Calculated properties

Q: What does r2SCAN+rVV10 give for the reaction As (adatom) + Sb (top layer) → As (top layer) + Sb (adatom) (incorporation of an adatom) on bare GaSb(110) surface (1.58 nm² cell) (remark: includes a rearrangement of the surface)?
A: The net Bader charge of the As adatom is -0.34 e and the Bader charge of the As atom in the top layer is -0.63 e.

Q: What does r2SCAN+rVV10 give for a neutral As atom on C's site in H-covered diamond(110) (1.07 nm² cell) (remark: a carrier lies partly on the slab's underside; its electronic state is in doubt)?
A: The net atomic charge of As from Bader analysis, second layer is 1.62 e, the Bader charge of the As atom in the third atomic layer is 1.69 e, the arsenic Bader charge, fourth atomic layer is 1.71 e and the net Bader charge on the As atom, fifth atomic layer is 1.72 e.